Computed values

one hydrogen atom at an oxygen vacancy site in amorphous InGaZnO4 with a low density of 4.75 g/cm³, 0 charge state, H–Ga bond length 1.56 Å, shortest H···O distance 2.70 Å by r2SCAN (remark: a learned potential made the glass) -> H Bader charge -0.39 e
amorphous Ga-Zn oxide (Ga:Zn = 5:1), O atom (bonded to 2 Ga and 1 Zn; 2.77 Å from the defect) at an O vacancy (charge +2; the missing O was bonded to 3 Ga; nearest metals Ga at 2.3 Å, Ga at 2.3 Å, Ga at 2.6 Å, Ga at 2.8 Å and Ga at 3.5 Å) by r2SCAN (remark: such values missed their lab check; a learned potential made the glass) -> electric quadrupole coupling constant C_Q of the O-17 nucleus 5.26 MHz, quadrupolar asymmetry 0.18
COH(a) → OH(a) + C(a) on RuSi(110) (CsCl prototype, Ru/Si termination) by RPBE//rev-vdW-DF2 (remark: not checked against measurements) -> reaction energy for separately adsorbed reactants and products -0.13 eV
tantalum at the coincidence-lattice interface of copper (111) with the titanium-terminated (111) face of TiN, area per solute 0.66 nm², supercell with 4:3 surface cells, rotation angle 30°, in-plane strains in TiN of -2.4% and -2.4% by r2SCAN (remark: not checked against measurements; an idealized interface, with no sites tried inside the TiN; the conductor would break within itself first) -> ΔE_seg (free surface) for a solute moving from a bulk Cu substitutional site onto the TiN fracture surface, negative if bound 0.87 eV
Si, arsenic-vacancy complex, spin state with total moment 1 μB for defect charge 0 and 0 μB for defect charge -1 by HSE06 (remark: the spin is unsure; other motions may carry the capture; the carrier moves to other atoms on the way, and a lower barrier may exist; such barriers missed their lab check, and real ones can be far lower) -> nonradiative hole capture barrier in the Marcus approximation, charge state -1 before capture 0.23 eV
ionizing electron–V(NH2)2 collision in the gas phase that yields the V(NH2) cation, a neutral NH2 fragment and 2 free electrons by B2GP-PLYP-D3(BJ)//ωB97X-D3(BJ) (remark: not checked against measurements) -> 0 K thermochemical threshold energy 10.24 eV
the reaction CH2CHCHC* → CHCHCHC* + H* on W(110) by harmonic transition-state theory on rev-vdW-DF2 (remark: this method missed its lab check on barriers) -> 200 °C forward rate constant, log10(k/s⁻¹) 11.6, 300 °C forward rate constant, log10(k/s⁻¹) 11.9, 400 °C forward rate constant, log10(k/s⁻¹) 12.1, log10 of the backward rate constant in site⁻¹ s⁻¹ at 300 °C and unit coverages 3.9
beta-Ga2O3 (space group C2/m), As on O's site, in its lowest form at each charge by HSE06 (remark: not checked against measurements) -> V_rel (q = -1, E_F = VBM) 18.7 Å³, defect relaxation volume in charge state -1 at E_F = E_CBM 11.3 Å³, ∂E^f/∂ε_biax, (001) plane, tensile ε > 0, q = -1, E_F = VBM -173 meV/%, dE_f/dε (uniaxial stress ∥ [100], tensile ε > 0, q = -1, E_F = E_VBM) -15 meV/%